A dilute Ta solute in ErCu4Al8 in I4/mmm was studied in DFT (r2SCAN) (remark: it replaces Al; with a chemical potential of -0.06 eV for the replaced atom), where its ΔH_sol (elemental solute reference) equals 0.51 eV.
Within r2SCAN with HSE06 band edges, antisite lanthanum on the gallium sublattice in GaLa2N3 in C2/c, monoclinic is found to have a charge-state transition level (2+/+) referenced to the VBM of 0.29 eV, a charge-state transition level (2+/+) under the CBM of 2.34 eV, a charge-state transition level (+/0) referenced to the VBM of 0.78 eV, a charge-state transition level (+/0) under the CBM of 1.85 eV, a charge-state transition level (0/2-) referenced to the VBM of 2.56 eV and a charge-state transition level (0/2-) under the CBM of 0.07 eV.
The (0001) surface of ThIrAl in P-62m (ending in Th3Ir over Ir2Al3) was studied in DFT (r2SCAN), where its electron work function equals 3.35 eV.
Within DFT (r2SCAN), platinum diffusing interstitially in corundum aluminium oxide in R-3c, rhombohedral (q = +2, unpaired electrons: 2) (remark: If the spin changes on the way, to 0 unpaired electrons, the barrier in r2SCAN could be as low as 1.50 eV; If the spin changes on the way, to 0 unpaired electrons, the barrier in HSE06 could be as low as 1.47 eV) is found to have a ΔE_m for 3D migration of 2.58 eV.
the PbYb (001) surface in P4/mmm, tetragonal (top layer Yb, then Pb and, on the other side, top layer Pb, then Yb) was studied in DFT (r2SCAN), where its surface energy averaged over both terminations equals 1.22 J m-2 and its mean direction-averaged surface stress (tensile positive) equals -0.1 N/m.
Within r2SCAN with HSE06 band edges, Mn on Y's site in Y3ONS2 in C2/m (site 4i at 0.39 0 0.06) is found to have a zero-phonon transition energy for hole capture by the q = -1 defect of 1.79 eV, a lattice relaxation energy for hole capture by the -1 charge state of 0.88 eV, an average vibrational quantum for hole capture by a center of charge -1 of 42 meV, a lower bound on the HR factor for hole capture at charge -1 of 21.2, a classical hole capture barrier from the configuration coordinate diagram (initial charge -1) of 0.23 eV and a luminescence band maximum for radiative capture of a hole by the defect with charge -1 of 0.91 eV.
A hydrogen interstitial in lithium hexathiohypodiphosphate (Li4P2S6) in P-3m1, trigonal was studied in r2SCAN with HSE06 band edges (remark: further charges may be stable), where its zero-phonon transition energy for hole capture by the q = 0 defect equals 1.93 eV and its lattice relaxation energy for hole capture by the 0 charge state equals 1.42 eV.
Within r2SCAN with HSE06 band edges, praseodymium incorporated on the lithium sublattice in lithium carbodiimide (Li2CN2) in I4/mmm, tetragonal is found to have a zero-phonon transition energy for hole capture by the q = +1 defect of 2.55 eV, a lattice relaxation energy for hole capture by the +1 charge state of 0.88 eV, an average vibrational quantum for hole capture by a center of charge +1 of 77 meV, a classical hole capture barrier from the configuration coordinate diagram (initial charge +1) of 0.80 eV, a luminescence band maximum for radiative capture of a hole by the defect with charge +1 of 1.68 eV and a luminescence band width at room temperature for capture of a hole by the defect with charge +1 of 0.64 eV.
Within DFT (r2SCAN), the (101) surface of Hf2In in I4/mmm (ending in Hf over In) is found to have an E_surf of 1.78 J m-2.
A single aluminum impurity atom in Sb4Te3 in R-3m, rhombohedral was studied in r2SCAN+rVV10 (remark: it replaces Sb), where its enthalpy of dissolution per solute atom at saturation equals 0.38 eV and its ΔV on adding the solute equals -10.1 Å³ per solute atom.
A native arsenic interstitial in AuAsO4 in C2/c, monoclinic was studied in r2SCAN with HSE06 band edges (remark: further charges may be stable), where its charge-state transition level (3+/+) referenced to the VBM equals 0.33 eV and its charge-state transition level (3+/+) under the CBM equals 3.39 eV.
the CuScSi (10-10) surface in P-62m, hexagonal (top layer Sc, then Si) was studied in DFT (r2SCAN), where its electron work function equals 3.12 eV.